Simulation summary

With r2SCAN meta-GGA, we obtain for Sn2LaNaO6 (Fm-3m, #225) (external pressure of 5 GPa) a calculated E_g (direct) of 2.892 eV.